First-principles data

At the ωB97M-V/SMD//B3LYP-D4 level, aqueous-phase scission of the silicon–oxygen bond in Si(OH)3-OSiH3 (a molecular model for SiO2) by H3PO4 (plus 6 explicit H2O, etchant conc. 1 M, proceeding associatively) (remark: this method missed its lab check) shows an in vacuo electronic energy contribution to the free energy of activation at 25 °C of 11.4 kJ/mol, a ΔΔG‡_solv (continuum model, 25 °C) of -14.4 kJ/mol, a zero-point correction to the Gibbs free energy barrier at 25 °C of 11.0 kJ/mol, a thermal enthalpy correction to ΔG‡ (excluding ZPE) at 25 °C of -0.5 kJ/mol and a −TΔS contribution to ΔG‡ at 25 °C of 57.8 kJ/mol.